crystal	space group	functional	electronic density of states near the Fermi level (within about 0.4 eV) [states/eV per atom]	formation energy referenced to the I-42m phases of Au2CuPbTe4 and Au2CuZrTe4 [meV/atom]
Au4Cu2ZrPbTe8	Amm2, orthorhombic	r2SCAN+rVV10	0.510	0.474